First-principles data

We ran DD-PBE0 on HSE06 geometries on interstitial Co in monoclinic HfO2 (P21/c) (charge 0, spin 1/2, about C1 symmetry, nucleus: Hf with 7 O at 2.04 to 2.25 Å, 4.88 Å from the atom with the most spin) (remark: hardly checked against measurements for such a metal; the orbital term is left out, and may be large; the isotropic part lacks core polarization) and found that its ¹⁷⁷Hf isotropic hyperfine parameter a_iso is -15.2 MHz and its axial part (A∥ − A_iso)/2 of the ¹⁷⁷Hf hyperfine tensor is -0.52 MHz.